DFT results

| formula | symmetry | case | functional | remark | result | measured |
|---|---|---|---|---|---|---|
| B2 nickel monoaluminide | - | - | PBE | - | density of states within about 0.2 eV of the Fermi level 0.402 states/eV per atom; mean Fermi velocity 7.473 10⁵ m/s | - |
| SnGeSiN4(010) surface | P2_1/m | 6.3 Å thick | PBE+D3(BJ) | - | computed band gap 0.73 eV | - |
| hafnium platinum selenide (HfPtSe4) | - | nanosheet | PET-OMat-S (machine-learned potential) | - | formation energy -0.82 eV per atom | - |
| ordered NbS1.5Se0.5 | P3m1 | neutral S vacancy defect (site 4 of 6), 36-atom supercell, referenced to the pure elements | MACE-MPA-0 (machine-learned potential) | doubtful: it includes the strain energy of another functional's geometry | formation energy 2.28 eV | - |
| copper thallium telluride (Cu2TlTe2) | I4/mmm | Ag incorporated on the Cu sublattice, 1 in every 10 substituted | PBEsol | - | density of states within about 0.4 eV of the Fermi level 0.351 states/eV per atom | - |
| lithium gallium aluminum oxide (Li2GaAlO4) | C2/m | (010) slab, 5.7 Å thick | HSE06@PBE | - | electron affinity 2.72 eV | - |
| ordered Hf0.75Zr0.25O2 | Pmm2 | neutral O vacancy defect (site 1 of 6), 48-atom supercell, referenced to the pure elements | PBEsol | - | formation energy 5.93 eV | - |
| zinc-blende gallium phosphide(110) surface | F-43m | 9.6 Å thick | HSE06@PBE | - | computed band gap 1.58 eV | bulk GaP (sphalerite, F-43m): band gap = 2.24 eV (298 K) |
| hafnium zirconium titanium nitride (HfZrTiN3) | Imm2 | - | r2SCAN+SOC | - | density of states within about 0.2 eV of the Fermi level 0.386 states/eV per atom | - |
| niobium tungsten selenide (NbWSe4) | Pmmn | nanosheet, 2 layers thick | LDA | - | work function 5.67 eV | - |
| Co-Pt-Ni compound CoPtNi | - | (001) thin film, ~13 Å thick ({0001} of the parent hexagonal lattice), outermost Pt replaced by Pd | PBEsol | - | magnetic moment 0.98 μB per atom | - |
| WMoS3Se | Cm | nanosheet, 2 layers thick | rev-vdW-DF2 | doubtful | ionization energy 5.89 eV | - |
| ordered Sr0.25Ca0.75Si2 | C222 | - | PET-OMAD-S (machine-learned potential) | - | formation energy -0.43 eV per atom | - |
| Bi2Sb2Se3Te3 | Pm | - | PBEsol+D3(BJ) | - | computed band gap 0.22 eV | - |
| MgZn2O3 | R3 | - | SevenNet-0 (machine-learned potential) | - | formation energy -1.87 eV per atom | - |
| AlBN2 | P3m1 | (11-20) surface, 4.3 Å film | PBE | - | computed smallest direct gap 1.974 eV | - |
| tin zinc selenide (SnZnSe2) | R3m | - | HSE06@PBE | - | computed smallest direct gap 0.701 eV | - |
| indium gallium aluminum arsenide (In2GaAlAs4) | Cm | (010) slab, 4.2 Å thick | PBE | - | mean distance to the nearest neighbour 2.485 Å; distance between the film's outermost nuclei 2.881 Å; shortest distance between two atoms 2.425 Å | - |
| dicopper tin trisulfide (Cu2SnS3) | Cc | (010) slab, 11.4 Å thick | LDA | - | electron affinity 4.91 eV | - |
| Zn2PI | - | neutral Zn vacancy defect (3-fold site) in a sheet, 36-atom supercell | HSE06 | doubtful | electron affinity 3.88 eV | - |
| B1 lithium chloride(110) surface | - | 9.1 Å thick | PBE+D3(BJ) | - | ionization energy 6.68 eV | - |
| Hf2SiGeO8 | P-1 | - | LDA | - | formation energy -3.16 eV per atom | - |
| ordered Sn0.25Si0.25Ge0.5 | Cm | - | PBEsol | - | bulk modulus 65 GPa | - |
| gallium aluminum phosphide (GaAl2P3) | P3m1 | (11-20) slab, 3.9 Å thick | PBEsol | - | electron affinity 3.86 eV | - |